α-cristobalite SiO2(101) with 4.9 single silanols per nm², etch step (*CH2)(*O)2SiF + HF(g) + H2O(g) → (*O)2SiF2 + *CH3 + H2O(g) (HF breaking the Si-C back bond, with H2O as the proton's relay; CH2 in place of one of the site's O neighbours), 1.63 nm² cell by RPBE//r²SCAN+rVV10 (remark: not checked against measurements) -> ΔEco-ads of the two molecules prior to reaction (negative means binding) -0.76 eV, reaction energy from the separated reactants to the separated products 0.19 eV, reaction energy ΔE = E(separated products) − E(separated reactants), best site found 0.18 eV, final-state energy before desorption, relative to the separated reactants 0.02 eV, product desorption energy 0.17 eV